First-principles data

1. Ta₃Ti₄Al₃Ca₁₀Si₁₀O₅₀ (space group P1̄): r2SCAN electron effective mass along [010] 0.84 m_0, me* (3° from a*) 8.6 m_0
2. LuSb2O4I (space group P4/mmm): r2SCAN in-plane (ab) electron effective mass 0.19 m_0, c-axis electron effective mass 0.37 m_0
3. Ru₂O₅ (space group C2/m): r2SCAN electron effective mass along [010] 0.99 m_0, me* (2° from [001]) 2.8 m_0, me* (2° from a*) 11 m_0
4. Al₂MgSi₆O₁₆ (space group P1): r2SCAN effective mass mn* for electrons 12° away from the a axis 0.52 m_0, effective electron mass at 19° to the [011] direction 0.54 m_0, effective electron mass at 19° to the [011̄] direction 0.56 m_0
5. IrSm₆O₁₂ (space group R3̄): r2SCAN in-plane (ab) electron effective mass 26 m_0, c-axis electron effective mass 32 m_0
6. AlSrB₃O₆F₂ (space group P2₁/c): r2SCAN me* (10° from [001]) 0.48 m_0, electron effective mass along [010] 0.62 m_0, me* (10° from a*) 0.69 m_0
7. Tl₃Cs₂Cl₅ (space group C2/m): r²SCAN+rVV10 electron effective mass along [010] 0.54 m_0, me* (2° from [001]) 1.0 m_0, me* (2° from a*) 4.3 m_0
8. Tl2ZrBr6 (space group R-3): r²SCAN+rVV10 in-plane (ab) electron effective mass 2.1 m_0, c-axis electron effective mass 1.7 m_0